DFT results

| compound | space group | case | theory | calculated electronic band gap [eV] |
|---|---|---|---|---|
| AgGaKFrCl6 | F-43m, cubic | in the unit cell of FrKScAgCl6 | RS-DDH | 3.46 |